Computed values

According to DFT-r2SCAN, orthorhombic VCoB₃ (Cmcm) has a net moment of 0.00 μB per atom. At the DFT-PBEsol level, YGe3 (Cmcm) shows a net moment of 0.00 μB per atom. At the DFT-r2SCAN level, hexagonal Li₁₀Pd₂Au₃ (P6/mmm) shows a net moment of 0.00 μB per atom. At the r²SCAN+rVV10 level, trigonal CdGeTeSe (P3m1) shows a net moment of 0.00 μB per atom.